gaseous GeF4(NHMe2), name: (dimethylamine)tetrafluorogermanium; ωB97M-V//ωB97X-D3(BJ); proportion of Ge 4s character in the extra electron's orbital at the fragmented anion geometry: 38 %; proportion of F 2p character in the extra electron's orbital at the fragmented anion geometry: 35 %; proportion of Ge 4p character in the extra electron's orbital at the fragmented anion geometry: 21 %; excess-electron MO character beyond the occupied free-atom AO shells in the dissociated anion: 5 %; rms radius of the added electron's orbital after fragmentation of the anion: 1.7 Å